Simulation summary

Calculations on orthorhombic HfRhNiCu (space group No. 47) with r²SCAN+rVV10 yield a near-Fermi-level density of states (DOS, window half-width ≈ 0.2 eV) of 0.267 states/eV per atom and a Fermi-surface average of vF of 3.087 10⁵ m/s. Calculations on L12 VPt3 (+3% [001] uniaxial strain) with WC yield a near-Fermi-level density of states (DOS, window half-width ≈ 0.2 eV) of 1.126 states/eV per atom, a Fermi-surface average of vF of 2.392 10⁵ m/s, a spin polarization ratio near the Fermi energy of 73.96 % and a maximum atom-resolved spin moment of 1.428 μB. As measured, unstrained VPt3 (phase not stated) has an ordered moment of 1 μB (for V, 1.7 K, atomically ordered). Calculations on trigonal Hf2TaSe4Te2 (space group No. 156) (+0.5% [1-100] uniaxial strain) with r²SCAN+D3(BJ)-ATM yield a near-Fermi-level density of states (DOS, window half-width ≈ 0.2 eV) of 0.349 states/eV per atom, a strain energy of 0.203 meV atom⁻¹ and a σ (uniaxial, tension positive) of 0.503 GPa. With MS0, we obtain for orthorhombic ScIr2AgB2 (space group No. 65) a near-Fermi-level density of states (DOS, window half-width ≈ 0.2 eV) of 0.396 states/eV per atom. With HSE, we obtain for tetragonal Y3PdCd2 (space group No. 123) a near-Fermi-level density of states (DOS, window half-width ≈ 0.2 eV) of 0.485 states/eV per atom, a Voigt–Reuss–Hill shear modulus of 31.30 GPa, a Young's modulus (Voigt–Reuss–Hill average) of 81.12 GPa, an elastic tensor component C11 of 112.5 GPa, an elastic tensor component C12 of 38.48 GPa and an elastic tensor component C13 of 52.66 GPa. With BEEF-vdW, we obtain for tetragonal V2Ru3Zn (space group No. 123) a near-Fermi-level density of states (DOS, window half-width ≈ 0.2 eV) of 0.714 states/eV per atom. With GGA-PBEsol, we obtain for trigonal W2MoGeC4 (space group No. 156) (+1% (11-20) biaxial strain) a near-Fermi-level density of states (DOS, window half-width ≈ 0.2 eV) of 0.485 states/eV per atom, a strain energy of 2.582 meV atom⁻¹ and an average in-plane stress (σxx + σyy)/2 (tensile > 0) of 3.507 GPa. With MS2, we obtain for tetragonal ZnTiGa2 (space group No. 123) (in the unit cell of MgTiGa2) a near-Fermi-level density of states (DOS, window half-width ≈ 0.2 eV) of 0.323 states/eV per atom and a Fermi-surface average of vF of 6.466 10⁵ m/s. Calculations on tetragonal TaIr (space group No. 141) with GGA-PBEsol yield a near-Fermi-level density of states (DOS, window half-width ≈ 0.2 eV) of 0.577 states/eV per atom, a Fermi-surface average of vF of 4.751 10⁵ m/s, a Voigt–Reuss–Hill shear modulus of 99.61 GPa, a Young's modulus (Voigt–Reuss–Hill average) of 268.8 GPa, an elastic tensor component C11 of 401.2 GPa and an elastic tensor component C12 of 299.7 GPa. With GGA-PBEsol, we obtain for RuAl3 (space group Pmmn) a near-Fermi-level density of states (DOS, window half-width ≈ 0.2 eV) of 0.575 states/eV per atom. Calculations on trigonal Hf2ReS3Te3 (space group No. 156) with vdW-DF-cx yield a near-Fermi-level density of states (DOS, window half-width ≈ 0.2 eV) of 0.406 states/eV per atom. With vdW-DF-C09, we obtain for tetragonal Nb3CN2 (space group No. 139) a near-Fermi-level density of states (DOS, window half-width ≈ 0.2 eV) of 0.473 states/eV per atom. Calculations on monoclinic Sr2ZnCd3Ge2Si2 (space group No. 5) with r²SCAN+SOC yield a near-Fermi-level density of states (DOS, window half-width ≈ 0.2 eV) of 0.207 states/eV per atom. With AM05, we obtain for cubic MoNiAl2 (space group No. 225) a near-Fermi-level density of states (DOS, window half-width ≈ 0.2 eV) of 0.861 states/eV per atom and a Fermi-surface average of vF of 3.984 10⁵ m/s. With DFT-LDA, we obtain for tetragonal TiNbPd2 (space group No. 123) a near-Fermi-level density of states (DOS, window half-width ≈ 0.2 eV) of 1.034 states/eV per atom and a Fermi-surface average of vF of 4.078 10⁵ m/s. Calculations on tetragonal HfTiNbN3 (space group No. 107) with DFT-LDA yield a near-Fermi-level density of states (DOS, window half-width ≈ 0.2 eV) of 0.336 states/eV per atom.